Calculated properties

r2SCAN+rVV10 shifted to the HSE06 gap predicts that orthorhombic C4N4Te (space group P2_12_12_1) has a computed excess of the optical onset over the energy gap of 0.02 eV, an E_onset (direct absorption, α = 10/μm) of 2.98 eV, a coefficient of direct absorption for 589 nm light of 0.00 per μm and a photovoltaic efficiency limit of a 0.5 μm film from direct optical transitions of 16.6 %.
r2SCAN+U predicts that tetragonal Pu3CuK4O12 (space group I4/mmm) has a ΔEf of -2.3 eV/atom.
DFT (r2SCAN) gives hexagonal In3AuIr2Y3 (space group P-62m) (remark: metallic, and in good metals electrons carry most of the heat) a κe (Wiedemann–Franz, 300 K) of 17 W/(m·K), a B/G of 3.40, a longitudinal speed of sound of 3.87 km s⁻¹, a shear-wave speed cs of 1.78 km s⁻¹, an average acoustic velocity of 2.00 km s⁻¹, a T_Debye of 214 K and a glass limit of κ_lat of 0.53 W/(m·K).
DFT (r2SCAN) predicts that umbite (K2ZrSi3O9·H2O) has a computed smallest direct band-gap energy Eg,dir of 5.78 eV.
DFT (r2SCAN) gives tetragonal ZnIr3Mo2 (space group P4/mmm) a 400–700 nm absorption cross section per volume of a sphere in water in the small-particle limit of 8.5 μm²/μm³ and a 700–1350 nm absorption cross section per volume of a sphere in water in the small-particle limit of 3.8 μm²/μm³.
DFT (r2SCAN) predicts that tetragonal Ti3Si (space group I-4) has a ΔEf of -0.5 eV/atom.
DFT (r2SCAN) predicts that rhombohedral Al3MnZr2 (space group R-3m) has an average atomic basin volume of zirconium from Bader analysis of 17.1 Å3, an average atomic basin volume of manganese from Bader analysis of 19.0 Å3 and an average atomic basin volume of aluminum from Bader analysis of 17.2 Å3.
DFT (r2SCAN) predicts that CrGa4 (space group Im-3m) has a spectral reflectance R(λ) at 450 nm of 48 %, a spectral reflectance R(λ) at 550 nm of 53 %, a spectral reflectance R(λ) at 633 nm of 47 % and a spectral reflectance R(λ) at 650 nm of 47 %.
DFT (r2SCAN) predicts that orthorhombic MoZr (space group Imma) has a spectral reflectance R(λ) at 450 nm of 56 %, a spectral reflectance R(λ) at 550 nm of 56 %, a spectral reflectance R(λ) at 633 nm of 56 % and a spectral reflectance R(λ) at 650 nm of 57 %.
r2SCAN+rVV10 predicts that PbI2 (space group P63mc) has an occupation n_6s per Pb atom of 2.0, a DOS-weighted average of E − E_VBM over occupied Pb 6s states of -6.91 eV, an occupation n_6p per Pb atom of 1.6, an occupation n_5p per I atom of 5.3 and a DOS-weighted average of E − E_VBM over occupied I 5p states of -1.56 eV.
DFT (r2SCAN) gives hexagonal Pd6YGe4 (space group P-6m2) a real part of the dielectric function at 633 nm of 3.3 and an imaginary dielectric function ε2(633 nm) of 18.
DFT (r2SCAN) predicts that Ba2Ti4O9F2 (space group C2/m) has a C11 of 216 GPa, a C12 of 102 GPa, a C13 of 84.7 GPa, a C22 of 272 GPa, a C23 of 104 GPa and a C33 of 178 GPa.